Computed values

[DFT-r2SCAN] amorphous ternary oxide containing gallium and zinc in a mole ratio of 5 to 1, Ga atom (bonded to 4 O; 3.59 Å from the defect) at interstitial H (charge -1; as H on metal; nearest metals Zn at 1.7 Å, Ga at 1.7 Å, Zn at 2.5 Å, Ga at 2.9 Å and Ga at 3.1 Å) (remark: not checked against measurements; a learned potential made the glass; usually not the lowest form at this charge; without the cell's charged background, about 0.2 eV higher per unit of positive charge; with the core hole its sign may differ): initial-state chemical shift of the Ga 1s binding energy from its mean in the defect-free film = 0.17 eV, initial-state Ga 1s core-level binding energy shift relative to the same atom in the defect-free structure = -0.06 eV
[DFT-r2SCAN] a-Ga2O3, Ga atom (bonded to 4 O; 3.16 Å from the defect) at an O vacancy holding one H (charge -1; as H on metal; the missing O was bonded to 3 Ga; nearest metals Ga at 1.5 Å, Ga at 1.8 Å, Ga at 2.2 Å, Ga at 3.3 Å and Ga at 3.4 Å) (remark: not checked against measurements; a learned potential made the glass; metals trap two of the electrons; without the cell's charged background, about 0.2 eV higher per unit of positive charge; with the core hole its sign may differ): initial-state chemical shift of the Ga 1s binding energy from its mean in the defect-free film = 0.08 eV, initial-state Ga 1s core-level binding energy shift relative to the same atom in the defect-free structure = 0.01 eV